CuPdBaSi (space group R3m, #160) | MS-B86bl | electronic density of states near the Fermi level (within about 0.2 eV) 0.404 states/eV per atom | avg. Fermi velocity v_F 6.394 10⁵ m/s